DFT results

With LAK on r2SCAN geometries, we obtain for an O atom (bonded to 2 In and 1 Ga at 1.84 to 2.08 Å) in amorphous phase of In-Ga-Zn-O with 10:1:1 cation stoichiometry (defect-free quenched configuration #4) (remark: such values missed their lab check; a learned potential made the glass) an electric quadrupole coupling constant C_Q of the O-17 nucleus of 5.40 MHz. With HSE06 on r2SCAN geometries, we obtain for an O atom (bonded to 1 In and 2 Zn; 3.10 Å from the defect) at an O vacancy (charge 0; the missing O was bonded to 2 Ga and 1 Zn; nearest metals Zn at 1.6 Å, Ga at 1.6 Å, Ga at 1.6 Å, Ga at 3.1 Å and Ga at 3.3 Å) in amorphous phase of In-Ga-Zn-O with 1:2:1 cation stoichiometry (remark: such values missed their lab check; a learned potential made the glass) an electric quadrupole coupling constant C_Q of the O-17 nucleus of 5.92 MHz. Calculations on an O atom (bonded to 1 In and 2 Ga; 2.89 Å from the defect) at an O vacancy (charge 0; the missing O was bonded to 2 Ga and 1 Zn; nearest metals Zn at 1.3 Å, Ga at 1.6 Å, Ga at 1.7 Å, Ga at 3.5 Å and In at 3.8 Å) in InGaZnO4 (amorphous, low density, 4.75 g/cm³) with HSE06 on r2SCAN geometries (remark: such values missed their lab check; a learned potential made the glass) yield an electric quadrupole coupling constant C_Q of the O-17 nucleus of 5.93 MHz. With LAK on r2SCAN geometries, we obtain for an O atom (bonded to 1 In, 1 Ga and 1 Zn; 3.54 Å from the defect) at interstitial H (charge +1; as a hydroxyl; nearest metals Zn at 2.4 Å, Ga at 2.5 Å, In at 2.6 Å, In at 2.7 Å and In at 2.7 Å) in amorphous phase of In-Ga-Zn-O with 2:1:1 cation stoichiometry (remark: such values missed their lab check; a learned potential made the glass) an electric quadrupole coupling constant C_Q of the O-17 nucleus of 6.09 MHz.